When TiZrN₂ (P4/mmm) is calculated with GGA-PBEsol, the cell parameter a is 3.115 angstrom, the c lattice constant is 4.395 angstrom, the mass per unit volume is 6.505 g/cm^3, the average distance from each atom to its closest neighbor is 2.198 angstrom, the shortest Ti nearest-neighbour distance is 2.198 angstrom and the maximum first-shell Ti–neighbour separation r_max is 2.203 angstrom.

We ran PET-OMAD-S (machine-learned potential) on a sheet of Al6Se5S (+0.5% biaxial strain in its plane) and found that its energy difference ΔE with respect to the unstrained lattice is 0.408 meV atom⁻¹ and its mean in-plane 2D stress (positive = tensile) is 0.435 N/m.

We ran GGA-PBEsol on hexagonal lanthanum oxysulfide (+2.4% biaxial strain in the (10-10) plane, other dimensions held) (remark: without LO-TO splitting) and found that its ω_max(Γ) is 388 cm⁻¹.

When V₃Nb₃As₂ (R32) (+0.8% uniaxial strain along [11-20]) is calculated with SevenNet-l3i5 (machine-learned potential), the cell volume per atom is 15.5 Å³/atom.

When GaIn₇Al₄N₁₂ (P3m1) is calculated with revPBE, the directionally averaged hole effective mass (harmonic mean) is 0.238 m0.

We ran PW91 on TiSi₃O₈ (C222) (remark: doubtful) and found that its directionally averaged hole effective mass (harmonic mean) is 2.375 m0.

When ScAgSe₂ (I4₁/amd) is calculated with GGA-PBE, the cell parameter a is 5.487 angstrom, the c lattice constant is 12.07 angstrom, the mass per unit volume is 5.679 g/cm^3 and the average distance from each atom to its closest neighbor is 2.718 angstrom. In experiments on ScAgSe2 (orthorhombic, AgErSe2 type, P212121), the density is 5.33 g/cm³ (X-ray density).

When Al₂ScYN₄ (Pmm2) (-4.5% uniaxial strain along [100], other dimensions held) is calculated with LDA, the average electron effective mass is 0.31 m0.